First-principles data

At the PBEsol level, Cs3Bi3Se5S (Cm) shows a shear modulus (Hill average) of 18.05 GPa, a Young's modulus (Hill average) of 46.21 GPa, a highest zone-centre vibration of the computed cell of 196.7 cm⁻¹, an energy of mixing from CsBiSe2 and CsBiS2 in the R3m structure of 1.546 meV/atom, a Poisson's ratio (Hill average) of 0.280 and a longitudinal speed of sound in a polycrystal of 3.091 km/s.

At the SG4 level, CsRbNa2S2 (P4mm) shows a bulk modulus of 22 GPa.

At the HSE06 level, BaAgSnSb (Cmcm) shows a volume of 30.2 Å³/atom.

According to MACE-MPA-0 (machine-learned potential), SrIrRhO6 (P312) has a lowest optical phonon at the zone centre (negative if imaginary) of 93.68 cm⁻¹.

According to HSE06, Na4H4TeS3 (Cm) has a formation energy of -0.52 eV/atom.

At the HISS level, Cu2Ga2SeSTe2 (C2) shows a calculated band gap of 1.82 eV.

At the r2SCAN+rVV10 level, BaIrSiO6 (P312) (-1% uniaxial strain along [11-20]) shows a density of states within about 0.2 eV of the Fermi level of 0.202 states/eV per atom, a spin polarisation near the Fermi level of 64.20 %, a largest spin moment on one atom of 1.254 μB, an energy relative to the unstrained cell of 0.660 meV/atom and a uniaxial stress, positive in tension of -1.532 GPa.

According to PBEsol, Nb4ZnC2P (P-6m2) has a volume of 13.8 Å³/atom.

According to SG4, Al4S4BrClI2 (P1) has a hole mass (harmonic mean over directions) of 0.709 m_e.

At the HSE06 level, SnC (P3m1) ((0001)-plane biaxial strain: +0.8%) shows a calculated smallest direct gap of 1.553 eV.

At the SCAN+rVV10 level, LiLaTe2 (R-3m) shows a formation energy of -1.53 eV/atom.

At the PBEsol level, VC2 (P6/mmm) (cell parameters taken from VB2) shows a density of states within about 0.2 eV of the Fermi level of 0.653 states/eV per atom, a mean Fermi velocity of 5.489 10⁵ m/s and a largest spin moment on one atom of 0.000 μB.